First-principles data

transition-state theory on r²SCAN+rVV10 run on Si(100)-(2×1), with one Cl on each dimer atom, reaction Cl* + SiHCl3 → H* + SiCl4, 1.18 nm² cell, gas at 10 Pa (remark: this method missed its lab check on sticking probabilities) finished: Arrhenius activation energy at 250 °C, relative to the adsorbed state = 1.91 eV, log₁₀ of the Arrhenius prefactor for the surface reaction starting from the adsorbed state, in s⁻¹, at 250 °C = 11.4, log10 k_fwd (k_fwd in s⁻¹, adsorbed reactant) at 250 °C = -6.9, log10 of the back-reaction rate constant in s⁻¹ at 250 °C = -7.1, log10 γ (γ = reaction probability per collision) at 250 °C = -21.3
r²SCAN+rVV10 run on rearranged F-containing amorphous HfO2 after replacement of 0.8 O/nm² with 2 F each, reaction O(surface) + F2(g) → 2 F(surface) + 1/2 O2(g), lateral cell area of 1.20 nm² (remark: not checked against measurements; one patch of a glass that a learned potential made) finished: ΔEr averaged over coverage from 0 to this value = -4.78 eV
LAK on r²SCAN geometries run on low-density amorphous structure of InGaZnO4 at 5.24 grams per cubic centimetre, O atom (bonded to 1 In, 1 Ga and 1 Zn; 2.97 Å from the defect) at an O vacancy holding one H (charge +1; as H on metal; the missing O was bonded to 2 Ga and 1 Zn; nearest metals Ga at 1.7 Å, Zn at 1.8 Å, Ga at 2.8 Å, Zn at 3.4 Å and Ga at 3.7 Å) (remark: such values missed their lab check; a learned potential made the glass; the structure isn't a minimum in HSE06; includes a lasting rearrangement of the glass) finished: C_Q (e²qQ/h) of ¹⁷O = 5.80 MHz
r²SCAN on HSE06 geometries run on 4H-SiC (#186), defect pair of a vacant carbon site and a fluorine substitutional on carbon (VC–FC), 4H polytype, charge 0, spin 1/2, on the quasi-cubic site of C and the quasi-cubic site of C, about C1 symmetry, nucleus: C with 4 Si at 1.86 to 1.89 Å, 4.57 Å from the atom with the most spin finished: N↑ − N↓ in the atom's Voronoi cell = 0.012 electrons
r²SCAN+rVV10 run on fluorine-terminated (0001) surface of α-quartz SiO2 (9.7 F atoms per nm²), etch step (*O)2SiF2 + HF(g) + NH3(g) → (*O)SiF3 + *OH + NH3(g) (HF breaking the Si-O back bond, with NH3 as the proton's relay), periodic slab with a lateral area of 1.44 nm² (remark: the saddle covers only a later part of the step) finished: Δμz per cell (TS − initial surface, z pointing out of the surface) = 0.55 e Å
transition-state theory on rev-vdW-DF2//r²SCAN+rVV10 run on bare Ru(0001), reaction [CHO2]* + Ru(tmm)(CO)3 → [CHO2]Ru(tmm)(CO)2* + CO (Ru(tmm)(CO)3 = tricarbonyl(trimethylenemethane)ruthenium) at a full inhibitor layer of HCOOH (bound by HCOOH → CHO2* + ½ H2; 7.6 per nm²), less one molecule per cell,, 1.57 nm² cell, gas at 10 Pa (remark: not checked against measurements; from a constrained structure, not a true saddle; with estimated vibrations) finished: log10 k_fwd (k_fwd in s⁻¹, adsorbed reactant) at 250 °C = -12.8
r²SCAN+rVV10 run on clean germanium (100) surface with p(2×2) ordering of buckled dimers, reaction SiH2Cl2 → SiH2Cl* + Cl*, lateral cell area: 1.28 nm² finished: d_Si-Ge (new bond, product state) = 2.37 angstrom, d_Cl-Ge (new bond, product state) = 2.22 angstrom
RPBE//rev-vdW-DF2 run on Langmuir–Hinshelwood step MoO2F2* + AlH2* → AlH2F* + MoO2F* on Mo(110) (remark: a lower path, on which other bonds change too, may exist) finished: E_act vs. separately adsorbed reactants = 0.69 eV
r²SCAN+rVV10 run on a-Al2O3 with an OH site density of 7.2 sites/nm², reaction O-H* + MoCl5 → O-MoCl4* + HCl at a full inhibitor layer of phenol (bound by phenol + OH* → C6H5O* + H2O; 3.6 per nm²), less one molecule per cell,, lateral cell area: 1.11 nm² (remark: one patch of a glass that a learned potential made; the slab has a lower form) finished: reacting H–Cl bond distance at the saddle point = 1.50 angstrom, reacting Mo–O bond distance at the saddle point = 1.85 angstrom, reacting O–H bond distance at the saddle point = 1.27 angstrom, reacting Mo–Cl bond distance at the saddle point = 2.74 angstrom
PBE0-D3(BJ)//ωB97X-D3(BJ) run on gas-phase reaction MoO2Br2 + HI → MoO2BrI + HBr (remark: the same calculation in ωB97M-V missed its lab check on transition metals' reaction enthalpies) finished: H(products) − H(reactants) at 298 K = 2.2 kJ mol⁻¹
r²SCAN+rVV10//rev-vdW-DF2 run on dissociation of adsorbed CH3NCH2 into adsorbed CH2NCH2 and H on the Ni/Si-terminated NiSi(111) surface (remark: not checked against measurements) finished: ΔEr (each adsorbed species calculated separately) = -0.18 eV
RPBE on r²SCAN geometries run on OH/NH-terminated β-Si3N4(0001) (6.0 and 6.0 nm⁻², respectively), recoil ejection of H from the surface, hydrogen at a depth of 0.07 Å from the slab's highest atom, attached through 1 H–O bond, recoiling perpendicularly outward, 0 K, 1.50 nm² cell (remark: not checked against measurements) finished: ΔE for removal of neutral H to infinity (all atoms frozen) = 4.78 eV